ZrO2: monoclinic ZrO2 with 3 O removed, in charge state +1, structure f1cb01; r2SCAN meta-GGA; energy from the start 0.17 eV
Si: silicon with 1 C and 2 N added, and 1 Si removed, structure 8105ea; PBEsol; energy from the start -1.60 eV
MoS2: monolayer MoS2 with 3 O added, structure ebea53; PBEsol; energy from the start -1.82 eV
TiN: the TiN(001) surface with 1 O and 2 H added, and 1 Ti removed, structure fee52c; PBEsol; energy from the start -0.66 eV